Task: estimate the r2SCAN+rVV10 result for a full inhibitor layer of diethyl disulfide (bound by Et2S2 → 2 C2H5S*) on bare tungsten(110) (grafting density 2.7 molecules/nm², 1.48 nm² simulation cell).
Answer: mean interatomic distance of the S-W bonds to the surface 2.45 Å, mean Bader charge summed over the atoms of a molecule's largest adsorbed fragment -0.62 e and change in the surface-normal dipole moment per cell compared with the uninhibited surface, positive if its positive end is on the vacuum side 1.83 e Å